{"formula": "SbB2NAs2", "sg": "Imm2", "case": "at 2 GPa", "xc": "r2SCAN+D3(BJ)", "cell length a [Å]": 2.823, "cell length b [Å]": 3.295, "lattice constant c [Å]": 19.00, "density [g cm⁻³]": 5.772, "average nearest-neighbor distance [Å]": 1.941, "shortest B nearest-neighbour distance [Å]": 1.610}
{"formula": "Ta8SeS3", "sg": "I4mm", "xc": "r2SCAN+D3(BJ)", "average volume per atom [Å^3/atom]": 17.3}